Computed values

[LDA] Ca-substituted polar orthorhombic ZrO2 with Ca on 3.12% of cation sites and 1.56% of the O sites vacant to compensate it, (001) growth plane, -1% biaxial strain, disorder represented by a single quasi-random Zr31CaO63 supercell (remark: not checked against measurements): theoretical band gap (counting any defect levels) = 3.48 eV